formula	space group	system	functional	result
BaCdH₂O₂F₂	Pm	-	HSE06+BSE	exciton binding energy (lowest direct state) 1.090 eV; lowest bright exciton energy 3.867 eV; refractive index n at 589 nm with electron-hole interaction 1.697
Pd3CuAg2	P-3m1	-	HSE06	density of states within about 0.4 eV of the Fermi energy 0.293 states/eV per atom; G_VRH 31.35 GPa; Young's modulus E in the Hill approximation 86.98 GPa; maximum zone-centre phonon frequency ω_max of the modelled cell 197.4 cm⁻¹; PdCu–PdAg mixing energy (Pm3̄m endmembers as reference) 34.86 meV per atom; Hill-averaged Poisson ratio 0.387
NbWAl intermetallic	I4mm	on the lattice of VWAl	rev-vdW-DF2	calculated energy gap 0.0 eV
In₂Al₂P₃As	P4̄m2	-1.5% uniaxial strain along [110]	HSE06	length of lattice vector a 4.032 Å; unit cell dimension c 11.54 Å; density ρ 3.997 g/cm3; mean nearest-neighbour (NN) spacing 2.456 Å; shortest Al nearest-neighbour distance 2.394 Å; maximum distance from Al to its first-shell neighbors 2.405 Å
Rb₂HOBr	P2₁/m	-	rev-vdW-DF2	calculated energy gap 3.3 eV
BaMgPO4F	C2/c	-	LDA	calculated energy gap 5.0 eV
ScPt₂Ni intermetallic	Cmmm	-	HSE06	volume per atom 15 Å^3/atom
CGeSi₄	P3m1	-	GGA-PBEsol	softest optical mode frequency at q = 0 (negative if unstable) 64.14 cm⁻¹
Ta₂CO	P3m1	-	HSE06	density of states within about 0.2 eV of the Fermi energy 0.109 states/eV per atom; G_VRH 74.66 GPa; Young's modulus E in the Hill approximation 201.7 GPa; C11 286.5 GPa; C12 168.4 GPa; C13 173.2 GPa
MgAg₃ intermetallic	P6₃/mmc	-	HSE06	calculated energy gap 0.0 eV
AcAgOSe	P4/nmm	+1% biaxial strain in the (110) plane	LDA	E_strain 1.471 meV per atom; avg. in-plane stress (+ = tension) 1.269 GPa
yttrium tantalum selenide (Y₃TaSe₇)	Cmcm	-	BEEF-vdW	softest optical mode frequency at q = 0 (negative if unstable) -96.41 cm⁻¹